First-principles data

| Crystal | Space group | Theory | Remark | Mixing energy relative to BaCaTe₂ and PbCaTe₂ in the P4/mmm structure [meV per atom] |
|---|---|---|---|---|
| BaCa₂PbTe₄ | P4/mmm, No. 123 | WC | doubtful: it includes the strain energy of another functional's geometry | 16.84 |